Simulation summary

Mg2ZnCdS4 (I-4) by PBEsol → mean electron effective mass 0.21 electron masses
LiLaTe2 (P3m1) by TM (remark: doubtful: the cell isn't fully relaxed) → mean electron effective mass 0.77 electron masses
BaB2SiSe6 (P1) by optB86b-vdW (remark: doubtful) → mean electron effective mass 0.51 electron masses
RbLiCdS2 (I-4m2) by TASK → mean electron effective mass 0.36 electron masses
In3Al2P5 (R3m) by HSE06 → mean electron effective mass 0.36 electron masses
Au2GeSe3 (Cc) by MS2 (remark: doubtful) → mean electron effective mass 0.58 electron masses
Ba2Ga4SeS3Te4 (Pm) by PBEsol → mean electron effective mass 0.37 electron masses
Mg2In2Se5 (P-3m1) by TASK → mean electron effective mass 0.21 electron masses
MgSc2GeO6 (R3) by PBEsol → mean electron effective mass 0.78 electron masses
KRhS2 (P-3m1) by r2SCAN+D3(BJ)-ATM → mean electron effective mass 0.46 electron masses
Pt2Br5ClI2 (Cm) by HSE06+D3(BJ) → mean electron effective mass 0.40 electron masses
Rb3YCl6 (R-3) by HISS → mean electron effective mass 0.48 electron masses